First-principles data

| formula | symmetry | case | method | remark | result |
|---|---|---|---|---|---|
| intermetallic Ta3Ru2Al | P4/mmm, tetragonal | - | PBEsol | without LO-TO splitting | highest optical phonon frequency at Γ 290 1/cm |
| (1 1 0) intermetallic Pd4Cu surface | I4/mmm, tetragonal | 3.9 Å thick layer | HSE06 | - | calculated band gap 0.00 eV |
| zinc tin selenide Zn3SnSe4 | I-42m, tetragonal | - | SCAN+rVV10 | - | E_form -0.52 eV per atom |
| radium strontium bromide RaSrBr4 | R-3m, rhombohedral | Y-for-Sr substitution (YSr), 1 out of 4 | TASK | - | net spin magnetisation per cell 0.991 Bohr magnetons; maximum site-projected spin moment 0.801 Bohr magnetons |
| silver tin selenide Ag5SnSe6 | C2/m, monoclinic | (0 1 0) slab, 11.6 Å thick layer | r²SCAN | - | mean nearest-neighbour distance 2.681 Å; height difference between the highest and lowest nuclei in the film 9.557 Å; minimum atomic pair distance r_min 2.640 Å |
| Ca2PtGe3 | P6/mmm | Ba substituting for Ca (next to 8 Ge and 4 Pt), 1 in 8 | r²SCAN | - | substitution energy E_sub 0.44 eV |
| intermetallic Sc4CuAg5 | Cmmm, orthorhombic | - | r²SCAN | - | ρ 6.984 g/cm3; mean nearest-neighbour distance 2.883 Å; unit-cell parameter a 4.899 Å; lattice parameter b 15.51 Å; c-axis length 4.898 Å; average distance from Ag to its 14 nearest neighbors 3.082 Å |
| Li9SbAs2 | Immm | - | PBEsol | doubtful | electron effective mass 0.39 m0 |